| crystal | space group | case | method | result |
|---|---|---|---|---|
| Ta4WCrZr2C8 | P-1 | (001) biaxial strain, ε = +1.5% | MACE-MPA-0 (machine-learned potential) | volume 11.5 Å³ per atom |
| W2Mo2S5Te3 | P3m1 | -2.4% uniaxial strain along [11-20], other dimensions held | PBE0-1/3 | calculated smallest direct gap 2.358 eV |